When Ce-doped t-ZrO2 (P42/nmc, 6.25% Ce on cation sites) (on a (111) polar-phase template at +2% epitaxial strain, in its own energetically favored orientation, one Zr30Ce2O64 quasirandom configuration) is calculated with r²SCAN (remark: not checked against measurements; the tetragonal cell is distorted, and is tetragonal only on average), the calculated electronic band gap (counting any defect levels) is 2.4 eV.
When bis(ethylcyclopentadienyl)ruthenium adsorbed on a full inhibitor layer of 1,3-dimethylimidazol-2-ylidene (bound by IMe → C5H7N2* + ½ H2; 3.4 per nm²) on clean (111) surface of copper (1.48 nm² surface unit cell, gas-phase pressure of 10 Pa) is calculated with transition-state theory on rev-vdW-DF2//r²SCAN+rVV10 (remark: not checked against measurements; with estimated vibrations), the common logarithm of the fraction of sites occupied by the intact molecule at equilibrium at 250 °C, disregarding reactions is -9.3.
We ran HSE on tetragonal (P42/nmc) HfO2 with Gd on 6.25% of the cation sites and F on 3.12% of the anion sites (stress-free, one quasi-random Hf30Gd2O62F2 cell) (remark: not checked against measurements; the tetragonal cell is distorted, and is tetragonal only on average; 4f levels left out) and found that its calculated electronic band gap (counting any defect levels) is 6.2 eV.
When the gas-phase reaction RhCp(CO)(py) → RhCp(CO) + pyridine (py: pyridine) is calculated with PBE0-D3(BJ), the Rh-N bond distance to the departing ligand in the reactant complex is 2.069 angstrom, the total bond order to the leaving ligand (Wiberg-Mayer analysis) is 0.42, the k_rel (relaxed force constant) of the bond undergoing dissociation is 161 N/m, the q_Bader(LG), reactant (LG = leaving group) is 0.09 e and the electronic dissociation energy to frozen fragments is 161 kJ/mol.
We ran r²SCAN ΔSCF on r²SCAN+rVV10 geometries on a Cl atom (in C3H8ClOSi; bonded to Si; accepting an H bond from O) of the adsorbed product of the step O-Si(nPr)Cl2* + H2O → O-Si(nPr)Cl(OH)* + HCl (earlier: Si(nPr)Cl3 binds at O-H and loses Cl as HCl) on a-SiO2 with OH coverage of 4.1 nm⁻² (θ = 0.69 nm⁻²) (remark: its lab check passed, but had no case like this; one small patch, and a learned potential made the glass; the surface is metastable, as it has a lower form; the product may have lower forms) and found that its binding energy Eb of the chlorine 2p3/2 level with respect to the vacuum level of the surface without adsorbates (calibrated to one measured line) is 205.58 eV.
We ran rev-vdW-DF2 on the CH3C(O)CHCHCHCH* + O* → CH2C(O)CHCHCHCH* + OH* step on the (211) surface of Ir (remark: this method missed its lab check; the barrier may be too low, as DFT didn't follow the whole path) and found that its activation energy relative to the separately adsorbed reactants is 1.20 eV.
We ran r²SCAN+rVV10 on the band of the antisymmetric N-H stretch of NH2 bonded to Hf and Si (mixed with the N-H stretch of weakly hydrogen-bonded NH bonded to two Si; one mode per cell) at the reacting site after the step N-H* + Hf(NMe2)4 → N-Hf(NMe2)3* + HNMe2 on β-Si3N4(0001) with surface densities of 6.0 nm⁻² for NH2 and 6.0 nm⁻² for NH (computational cell 1.5 nm² in area) (remark: such values missed their lab check in r2SCAN+rVV10; the product may have lower forms; rough for a hydrogen-bonded group) and found that its band position with Morse anharmonic correction is 3369 cm^-1.
When tetrakis(dimethylamido)hafnium adsorbed on a full inhibitor layer of CF3COOH (bound by CF3COOH → C2O2F3* + ½ H2; 6.3 per nm²), less one molecule per cell, on bare Ru(0001) (1.57 nm² cell) is calculated with optB88-vdW//r²SCAN+rVV10 (remark: not checked against measurements; the adsorbed precursor is ionized, so this holds only at about one per cell), the adsorption energy for molecular (undissociated) adsorption, negative if favorable is -1.11 eV.
When a Ga atom (bonded to 5 O; 3.47 Å from the defect) at an O vacancy (charge 0; the missing O was bonded to 1 In and 2 Ga; nearest metals Ga at 1.6 Å, Ga at 1.7 Å, In at 2.0 Å, Ga at 3.0 Å and Ga at 3.3 Å) in In-Ga-Zn oxide (amorphous, 1:4:1 metal atomic ratio) is calculated with r²SCAN (remark: such values missed their lab check; a learned potential made the glass), the ⁷¹Ga NMR quadrupolar coupling parameter C_Q is -8.9 MHz and the EFG tensor asymmetry is 0.54.
We ran GGA-PBEsol on ZrO2 (polar orthorhombic, Pca2_1) co-doped with Gd on 6.25% and Ce on 3.12% of cation sites, with charge-compensating vacancies on 1.56% of the O sublattice (no applied stress, random alloy modelled by one Zr29Gd2CeO63 SQS, single-domain, axis convention: 1 the longest axis, 3 parallel to P on the fluorite-referenced branch) (remark: not checked against measurements) and found that its piezoelectric tensor element e33 is -1.37 C m⁻², its piezoelectric tensor element e31 is -0.99 C m⁻², its piezoelectric tensor element e32 is -1.65 C m⁻², its piezoelectric tensor element e15 is -0.12 C m⁻² and its piezoelectric tensor element e24 is 0.79 C m⁻².
We ran one-shot HSE06 on r²SCAN+rVV10 orbitals and geometries on an unsupported (110) nanosheet of 10 cation layers taken from cubic rock-salt MgO (Fm-3m) (5 adsorbed H2O per face in a 2×2 cell (50 Å²)) (remark: not checked against measurements; some molecules are loosely bound and turn easily; sensitive to the arrangement of H; the k-mesh can miss a band edge) and found that its average bulk-based EA of the two surfaces is 0.89 eV.
When an excess Fe atom in non-crystalline SiO2 (averaged over the lowest-energy site in each cell) is calculated with HSE06 on r²SCAN geometries (remark: not checked against measurements; a learned potential made the glass), the trap level Et − Ev (2+/+) is 3.58 eV, the trap level Et − Ev (+/0) is 4.39 eV and the acceptor ionization energy (0/-) is 6.36 eV.
When an O atom (bonded to 2 In and 1 Ga at 1.84 to 2.14 Å) in amorphous InGaZnO4 (defect-free, quenched sample 3) is calculated with HSE06 on r²SCAN geometries (remark: such values missed their lab check; a learned potential made the glass), the NQCC C_Q for ¹⁷O is 5.55 MHz.
When aqueous [RuF2(OH)2(H2O)2] (octahedral, triplet) is calculated with ωB97M-V/SMD//B3LYP-D4 with no outer waters, the E_HOMO is -10.059 eV, the lowest virtual orbital energy εL (possibly a diffuse state) is -1.029 eV, the Gibbs energy of solvation in a continuum solvent is -186.5 kJ/mol and the μ is 10.52 D.
We ran ωB97M-V/SMD//B3LYP-D4 on the first intermediate in the aqueous cleavage of the Si-N bond of Si(NH2)3-NH2 (a cluster model of silicon nitride) by two HF (3 further explicit waters, etchant at 1 mol/L, its parts already together, associative path; at this point: adduct) and found that its Wiberg bond order (WBO) of the silicon–nitrogen bond to the leaving group is 0.41, its IAO partial charge of the central Si is 1.76 e, its IAO atomic charge on the departing N atom is -0.77 e and its Si–F Wiberg index for the newly created bond is 0.45.
When a Ga atom (bonded to 4 O; 3.23 Å from the defect) at interstitial H (charge +1; as a hydroxyl; nearest metals In at 2.5 Å, In at 2.7 Å, In at 2.7 Å, In at 2.9 Å and In at 3.0 Å) in amorphous In-Ga mixed oxide with a molar In-to-Ga ratio of 3:1 is calculated with r²SCAN (remark: such values missed their lab check; a learned potential made the glass; includes a lasting rearrangement of the glass), the ⁷¹Ga NMR quadrupolar coupling parameter C_Q is 19.0 MHz and the EFG tensor asymmetry is 0.57.